Calculated properties

Within HSE06-D3//r2SCAN+rVV10, EtCOOH adsorbed on Si(100)-(2×1), with one OH and one H on each dimer, and every OH on the same side of the row (molecularly adsorbed at 0.85 per nm²) (remark: not checked against measurements; at best metastable, as a reacted form is lower in r2SCAN+rVV10) is found to have an adsorption energy (negative if bound) of -0.79 eV.
CH3 adsorbed on the Al/Co-terminated CoAl(110) surface was studied in optB88-vdW//rev-vdW-DF2 (remark: the same calculation in rev-vdW-DF2 missed its lab check), where its adsorption energy (negative if bound) equals -2.18 eV and its formation energy (against CH4(g) and H2(g)) equals 0.24 eV.
Within r2SCAN+rVV10, BF3 on p(2×1)-O/W(110), 0.5 ML O in threefold hollows (molecularly adsorbed at 0.88 per nm²) (remark: not checked against measurements) is found to have an adsorption energy (negative if bound) of -0.74 eV.
Within optB88-vdW//rev-vdW-DF2, chd adsorbed on Ru(0001) precovered with 1.9 (EtCp) per nm² (1.59 nm² cell, chd: 1,3-cyclohexadiene) (remark: the same calculation in rev-vdW-DF2 missed its lab check on clean surfaces) is found to have an adsorption energy (negative if bound) of -2.06 eV.
MeOH adsorbed on bare RuAl(110) (coverage 1.00 per nm², intact) was studied in RPBE (remark: the same calculation in r2SCAN+rVV10 missed its lab check), where its adsorption energy (negative if bound) equals -0.20 eV.
adsorbed Al(C2H5)Cl2 on Al-terminated Al3Ti(110) was studied in RPBE//rev-vdW-DF2 (remark: the same calculation in rev-vdW-DF2 missed its lab check), where its adsorption energy (negative if bound) equals -0.87 eV and its formation energy (against Al(s), CH4(g), HCl(g) and H2(g)) equals -1.36 eV.
SiH2(NHtBu)2 adsorbed on hydroxylated anatase TiO2(001), with 4.7 terminal OH per nm² (coverage 0.39 per nm², intact) was studied in ωB97M-V//r2SCAN+rVV10 (remark: not checked against measurements; the real surface's reconstruction is left out; at best metastable, as a reacted form is lower in r2SCAN+rVV10), where its adsorption energy (negative if bound) equals -1.27 eV.
Within CCSD(T)-corrected RPA+rSE//r2SCAN+rVV10, acetic acid adsorbed on bare α-quartz SiO2(0001), closed by siloxane bridges (molecularly adsorbed at 0.70 per nm²) (remark: not checked against measurements) is found to have an adsorption energy (negative if bound) of -0.32 eV.